Calculated properties

Si(100)-(2×1), with one H on each dimer atom, band of the rock of CH3 bonded to O (mixed with the O-C stretch of CH3 bonded to O; 2 modes per cell) at the reacting site after the step Si-H* + Hf(MeCp)2Me(OMe) → Si-Hf(MeCp)2(OMe)* + CH4, 1.2 nm² cell by PBEsol (remark: not checked against measurements; the product may have lower forms; rough, from few k-points) → IR intensity per cell summed over both in-plane directions 370 km/mol
α-cristobalite SiO2(101) surface with 4.9 single silanol groups per nm², band of the Hf-N stretch of N bonded to two C and Hf (mixed with the torsion of CH3 bonded to C; one mode per cell) at the reacting site after the step O-H* + Hf(NEt2)4 → O-Hf(NEt2)3* + HNEt2, cell covering 1.6 square nanometres by rev-vdW-DF2 (remark: not checked against measurements; the product may have lower forms; less sure, as it couples to atoms that were held) → infrared band strength per cell for out-of-plane polarisation 0.1 km/mol
Mo(110) (clean), band of the up-and-down vibration of H bonded to three Mo (mixed with the in-plane vibration of H bonded to three Mo; one mode per cell) at the reacting site after the step Et* → CH2=CH2* + H* (earlier: Et is adsorbed alone), cell covering 1.1 square nanometres by rev-vdW-DF2 (remark: not checked against measurements; the product may have lower forms) → infrared band strength per cell for out-of-plane polarisation 0.4 km/mol
ZrO2(-111) (monoclinic, hydroxylated, 4.5 bridging OH/nm²), band of the antisymmetric Si-C stretch of CH3 bonded to Si (mixed with the rock of CH3 bonded to Si; 2 modes per cell) at the reacting site after the step O-H* + SiMe3(NMe2) → O-SiMe3* + HNMe2, cell covering 1.3 square nanometres by PBEsol (remark: not checked against measurements; the product may have lower forms; rough, from few k-points) → IR intensity per cell summed over both in-plane directions 5.7 km/mol
HfO2(001) (monoclinic, hydroxylated, 7.6 bridging OH/nm²), band of the bend of OH bonded to two Hf (the highest in wavenumber of 3 such; 3 modes per cell) at the reacting site before the step O-H* + MoO2Cl2 → O-MoO2Cl* + HCl, cell covering 1.1 square nanometres by PBEsol (remark: not checked against measurements; rough, from few k-points) → IR intensity per cell summed over both in-plane directions 520 km/mol
bare β-Si3N4(0001), band of the N-C stretch of CH2 bonded to C and N (the 4th highest in wavenumber of 4 such; one mode per cell) at the reacting site after the step Hf(NEtMe)4 → Hf(NEtMe)3* + NEtMe*, 1.5 nm² cell by r2SCAN+rVV10 (remark: not checked against measurements; the product may have lower forms) → infrared band strength per cell for out-of-plane polarisation 3.4 km/mol
bare Cu(100), band of the symmetric Cu-N stretch of N bonded to two C and two Cu (mixed with the motion of the slab's own bonds; one mode per cell) at the reacting site after the step SiMe3(NMe2) → SiMe3* + NMe2*, 1.0 nm² cell by rev-vdW-DF2 (remark: not checked against measurements; the product may have lower forms) → infrared band strength per cell for out-of-plane polarisation 1.2 km/mol
amorphous InGaZnO4 with 6.9 OH per nm², band of the bend of OH bonded to Ga and In (the higher in wavenumber of 2 such; one mode per cell) at the reacting site after the step O-GaMe2* + H2O → O-GaMe(OH)* + CH4 (earlier: GaMe3 binds at O-H and loses Me as CH4), 1.2 nm² cell by r2SCAN+rVV10 (remark: not checked against measurements; one small patch, and a learned potential made the glass; the product may have lower forms) → infrared band strength per cell for out-of-plane polarisation 10 km/mol
Ge(100)-(2×1)-H phase with all dimers doubly occupied as H–Ge–Ge–H, band of the rock of CH3 bonded to Si (the 3rd highest in wavenumber of 3 such; one mode per cell) at the reacting site after the step Ge-H* + SiMe3(NMe2) → Ge-SiMe3* + HNMe2, cell covering 1.3 square nanometres by PBEsol (remark: not checked against measurements; the product may have lower forms) → infrared band strength per cell for out-of-plane polarisation 0.0 km/mol
Ru(0001) (clean), band of the antisymmetric Ru-O stretch of O bonded to C and three Ru (mixed with the skeletal bend at Ru bonded to O and 9 Ru; 2 modes per cell) at the reacting site before the step OMe* → H2C=O* + H* (earlier: OMe is adsorbed alone), cell covering 1.0 square nanometres by r2SCAN+rVV10 (remark: not checked against measurements) → infrared band strength per cell for out-of-plane polarisation 0.0 km/mol
hydroxylated α-Al2O3(0001) (15.3 bridging OH/nm²), band of the bend of CH bonded to two C and Ru (the 4th highest in wavenumber of 5 such; 2 modes per cell) at the reacting site after the step O-H* + RuCp2 → O-Ru(C5H5)* + CpH, cell covering 1.4 square nanometres by r2SCAN+rVV10 (remark: not checked against measurements; the product may have lower forms) → infrared band strength per cell for out-of-plane polarisation 16 km/mol